DFT results

DFT-r2SCAN predicts that interstitial C in wurtzite AlN [P63mc] has a C–N nearest-neighbour bond length for charge +4 of 1.35 Å and a C–N nearest-neighbour bond length for charge -2 of 1.54 Å.
DD-RSH-CAM gives the C interstitial in monoclinic GaAl$_{7}$N$_{8}$ [Cm] (ordered phase of the alloy) a C–N nearest-neighbour bond length for charge +4 of 1.36 Å, a C–N nearest-neighbour bond length for charge +2 of 1.16 Å, a C–N nearest-neighbour bond length for charge +1 of 1.23 Å, a C–N nearest-neighbour bond length for charge 0 of 1.31 Å, a C–N nearest-neighbour bond length for charge -1 of 1.40 Å and a C–N nearest-neighbour bond length for charge -2 of 1.49 Å.
DFT-HSE06 gives C replacing Sc in monoclinic ScAl$_{7}$N$_{8}$ [Cm] (ordered phase of the alloy) a C–N nearest-neighbour bond length for charge +1 of 1.56 Å, a C displacement from the ideal lattice site, charge state +1 of 0.06 Å, a C–N nearest-neighbour bond length for charge -1 of 1.57 Å and a C displacement from the ideal lattice site, charge state -1 of 0.98 Å.
DD-RSH-CAM predicts that C replacing Si in alpha-Si$_{3}$N$_{4}$ (6c site, 4-fold coordinated by nitrogen, average site–N distance 1.74 Å) (remark: this charge state isn't settled) has a C–N nearest-neighbour bond length for charge -1 of 1.42 Å, a C displacement from the ideal lattice site, charge state -1 of 0.54 Å, a C–N nearest-neighbour bond length for charge -2 of 1.46 Å and a C displacement from the ideal lattice site, charge state -2 of 1.08 Å.